| crystal | space group | case | method | remark | result |
|---|---|---|---|---|---|
| bare Ir(111) | - | surface Ir atom (bonded to 9 Ir, and to Si of the adsorbate; 0.1 Å above the adsorbate-free surface's top heavy atom) beside reacted SiMeCl3 (split into CH3Cl2Si (on Ir) and Cl (on Ir)), coverage 0.98 per nm² | PBEsol ΔSCF on r²SCAN+rVV10 geometries | its lab check passed, but had no case like this; other products may be lower | core-level Ir 4f7/2 binding energy (from the Fermi level, calibrated to one measured line) 60.51 eV; core-level Ir 4f7/2 binding-energy shift (relative to the substrate's own line) -0.30 eV |
| bare Cu(111) | - | C atom (in C5H5Mg; bonded to H, 2 C and Mg; one of 5 alike) of reacted MgCp2 (split into C5H5Mg (on Cu) and C5H5 (on Cu)), coverage 1.14 per nm² | r²SCAN ΔSCF on r²SCAN+rVV10 geometries | its lab check passed, but had no case like this; other products may be lower; a charge-transfer final state, so the main line may lie higher | core-level C 1s binding energy (from the Fermi level, calibrated to one measured line) 284.55 eV |
| 2H-MoTe2 | - | As atom occupying a Mo lattice site | hybrid DFT (HSE06) | a charge may not be stable; this method missed its lab check | lowest stable charge -2 e |
| SiH3(NMe2) adsorbed on bare NiSi(010), in the setting Pnma, whose b is the shortest axis | - | coverage 0.89 per nm², intact | r²SCAN+rVV10 | not checked against measurements; the thin slab distorts; the surface is metastable, as it has a lower form | adsorption energy (negative if bound) -2.26 eV |
| the gas-phase reaction Al(CH3)3 + SiH3NHSiH3 → Al(N(SiH3)2)(CH3)2 + CH4 | - | second reactant: a molecular model of an imide bridge; surface modeled: silicon nitride | CCSD(T)//ωB97X-D3(BJ) | not checked against measurements | reaction enthalpy at 298 K -118.3 kJ/mol |
| amorphous Al2O3 with 7.2 OH per nm² | - | bis(tert-butylimido)bis(dimethylamido)molybdenum adsorbed on a full inhibitor layer of ethanol (bound by EtOH + OH* → C2H5O* + H2O; 5.4 per nm²), less one molecule per cell,, 1.11 nm² cell | optB88-vdW//r²SCAN+rVV10 | not checked against measurements; crowded by its periodic images; one patch of a glass that a learned potential made; the slab has a lower form | molecular adsorption energy (negative if bound) -1.38 eV |
| monoclinic Ga2O3 | - | interstitial N, in the lowest form on its migration path | DFT (r2SCAN) | a rival form or path lies close; not checked against measurements | lowest principal value of the elastic dipole (positive if it expands the crystal) (charge +3, Fermi level at the valence band top) 5.4 eV; middle principal value of the elastic dipole (positive if it expands the crystal) (charge +3, Fermi level at the valence band top) 9.9 eV; highest principal value of the elastic dipole (positive if it expands the crystal) (charge +3, Fermi level at the valence band top) 21.5 eV |
| free-standing 2H-WSe2 monolayer with an Ni interstitial inside the layer | - | - | hybrid DFT (HSE06) | the same atoms are lower as another defect; a hybrid suits the metal reservoir poorly; not checked against measurements | formation energy when neutral (from fcc Ni) 2.43 eV |
| Si0.5Ge0.5(100)-(2×1), with one H on each dimer atom | - | band of the symmetric N-C stretch of CH3 bonded to N (mixed with the rock of CH3 bonded to N; 3 modes per cell) at the reacting site after the step Si-H* + Hf(NMe2)4 → Si-Hf(NMe2)3* + HNMe2, 1.2 nm² cell | r²SCAN+rVV10 | one random arrangement of the alloy; the product may have lower forms | harmonic wavenumber of the band's lowest mode 956 cm-1; harmonic wavenumber of the band's highest mode 971 cm-1; harmonic wavenumber (as seen by a field normal to the surface) 965 cm-1; harmonic wavenumber (as seen by a field parallel to the surface) 959 cm-1 |
| reaction between surface-bound MoO(OH)Cl2 and one hydrogen adatom that leaves MoOCl2 and H2O adsorbed on the Si-terminated (10-11) face of hexagonal MoSi2 | - | - | r²SCAN+rVV10//rev-vdW-DF2 | this method puts whole depositions too far uphill | reaction energy (each species adsorbed separately) 0.48 eV |
| HfZrO4 | P21 | interstitial N, an ordered alloy, with the pure elements as reservoirs | r²SCAN with HSE06 band edges | a lower state may be missing; not checked against measurements | formation energy with Fermi level in mid gap 4.46 eV; most stable charge with Fermi level in mid gap -1 e |
| gas-phase abstraction Ir(MeCp)(chd) + CH3 → Ir(cyclo[CH2CHCHCHCHCH])(MeCp) + CH4 | - | chd: 1,3-cyclohexadiene | transition-state theory with Eckart tunneling on ωB97M-V//ωB97X-D3(BJ) | not checked against measurements | log10 of the rate constant in cm³ molecule⁻¹ s⁻¹ (100 °C, high-pressure limit) -17.9; log10 of the rate constant in cm³ molecule⁻¹ s⁻¹ (200 °C, high-pressure limit) -17.1; log10 of the rate constant in cm³ molecule⁻¹ s⁻¹ (300 °C, high-pressure limit) -16.5; log10 of the rate constant in cm³ molecule⁻¹ s⁻¹ (400 °C, high-pressure limit) -16.0 |
| sp²-bonded a-BN | - | one NH3 molecule, at one cell's lowest site, centred 2.02 Å from the nearest atom of the undisturbed glass, closest contact N to B 1.62 Å, at rest | r²SCAN+rVV10 | the glass is a bond-switching model; for the intact gas, which may also react with the glass | harmonic wavenumber of the guest with the glass held still (7th highest mode) 890 cm-1; harmonic wavenumber of the guest with the glass held still (8th highest mode) 840 cm-1; harmonic wavenumber of the guest with the glass held still (9th highest mode) 500 cm-1; harmonic wavenumber of the guest with the glass held still (10th highest mode) 330 cm-1; harmonic wavenumber of the guest with the glass held still (11th highest mode) 270 cm-1; harmonic wavenumber of the guest with the glass held still (12th highest mode) 250 cm-1 |
| H adatom on clean GaP(110) | - | coverage 0.80 per nm² | r²SCAN+rVV10 | this method missed its lab check; the gap nearly closes, so it's sensitive to the cell and method | adsorption energy (negative if bound) -1.74 eV; adsorption energy (against half a free H2 molecule) 0.59 eV |
| GaAs | F-43m, No. 216 | in tension along [110], other stresses relaxed | DFT (r2SCAN) | - | volume change (at 1% tensile strain) 0.5 %; volume change (at 2.5% tensile strain) 1.4 %; volume change (at 5% tensile strain) 2.7 %; volume change (at 7.5% tensile strain) 3.9 %; volume change (at 10% tensile strain) 5.1 %; volume change (at 12.5% tensile strain) 6.2 % |
| otherwise H-terminated Si(001)-(2×1) with rebonded SB steps | - | reaction Si(SiH3)4(g) → Si(SiH3)3* + SiH3* (dissociative adsorption) at two neighbouring rebonded atoms at a step's foot (bare Si and bare Si), 4.73 nm² cell | r²SCAN+rVV10 | - | Si-Si distance at the transition state (a bond that the reaction forms, shorter of two) 2.53 Å; Si-Si distance at the transition state (a bond that the reaction forms, longer of two) 3.00 Å; Si-Si distance at the transition state (a bond that the reaction breaks) 2.45 Å; lower bound on the transition state's imaginary frequency 328 cm-1 |
| borophosphosilicate glass with three B and two P to 14 Si (modelled as Si28B6P4O75) | - | reaction B-O + HCl → B-Cl + H-O of one molecule with one B-O bond, at one 1.37 Å bond picked for a low transition state, with the attacked B bonded to 3 O, and the leaving O to 1 B and 1 Si at an angle of 127° to the bond, in the product | r²SCAN+rVV10 | the glass is a bond-switching model; the attacked bond doesn't fully break | distance from the attacked B to the leaving O 1.69 Å; distance from the attacked B to the molecule's Cl 1.85 Å; distance from the molecule's Cl to the transferred H 3.08 Å; distance from the leaving O to the transferred H 0.99 Å |
| gas-phase conversion of Zn(C2H5)2 to Zn(C2H5)(SiH3) via silylation by Si2H6 with release of SiH3CH2CH3 | - | - | transition-state theory with Eckart tunneling on r²SCAN-D4//ωB97X-D3(BJ) | not checked against measurements | log10 of the rate constant in cm³ molecule⁻¹ s⁻¹ (100 °C, high-pressure limit) -31.5; log10 of the rate constant in cm³ molecule⁻¹ s⁻¹ (200 °C, high-pressure limit) -28.0; log10 of the rate constant in cm³ molecule⁻¹ s⁻¹ (300 °C, high-pressure limit) -25.7; log10 of the rate constant in cm³ molecule⁻¹ s⁻¹ (400 °C, high-pressure limit) -24.0 |
| α-quartz SiO2(10-10) with 7.6 vicinal silanols per nm² | - | band of the Si-O stretch of OH bonded to Si (mixed with the motion of the slab's own bonds; the higher in wavenumber of 2 such; 5 modes per cell), 1.3 nm² cell | rev-vdW-DF2 | not checked against measurements | infrared intensity (per cell, field normal to the surface) 450 km/mol |
| gaseous HfI | - | name: hafnium monoiodide | binary-encounter-Bethe (BEB) theory on Hartree-Fock orbitals with an ωB97M-V threshold | not checked against measurements; its ionization threshold is unsure; Hartree-Fock's electronic state may differ from DFT's | electron-impact ionization rate coefficient (Maxwellian electrons, kT = 2 eV) 1.6e-15 m³/s; electron-impact ionization rate coefficient (Maxwellian electrons, kT = 3 eV) 8.1e-15 m³/s; electron-impact ionization rate coefficient (Maxwellian electrons, kT = 5 eV) 3.5e-14 m³/s; electron-impact ionization rate coefficient (Maxwellian electrons, kT = 10 eV) 1.2e-13 m³/s |
| gas-phase dissociative electron attachment e⁻ + HfCp2Cl → HfCpCl + Cp⁻ | - | - | PBE0-D3(BJ)//ωB97X-D3(BJ) | not checked against measurements; a ground state's spin is unsure | thermochemical threshold energy at 0 K 2.81 eV |
| uncovered (110) face of tungsten | - | surface W atom (bonded to 10 W, and to O of the adsorbate; 0.1 Å above the adsorbate-free surface's top heavy atom) beside intact adsorbed BuOH, coverage 0.88 per nm² | r²SCAN+rVV10 | - | shortest bond length W-W 2.75 Å; longest bond length W-W 3.19 Å; bond length W-O (to the adsorbate) 2.20 Å |
| self-standing CeO2(110) film of 8 cationic layers derived from the bulk Fm-3m fluorite structure | - | with 2 × (O added as a peroxide) on each face per 42 Å² cell | r²SCAN+rVV10 | not checked against measurements; the k-mesh can miss a band edge | ionisation energy (mean of both faces) 5.93 eV; electron affinity (mean of both faces) 4.61 eV; theoretical band gap (counting any surface states) 1.32 eV |
| hydroxyl-terminated wurtzite ZnO(0001) with bridging OH at a surface density of 5.6 nm⁻² | - | Cl atom (in AlCl2; bonded to Al, and to Zn of the surface) of the adsorbed product of the step O-H* + AlCl3 → O-AlCl2* + HCl, coverage 0.92 per nm² | HSE06 ΔSCF on r²SCAN+rVV10 geometries | not checked against measurements; the slab has an unscreened polarization field; the product may have lower forms | core-level Cl 2p3/2 binding-energy shift (relative to Cl bonded to Al in gaseous AlCl3) -3.75 eV |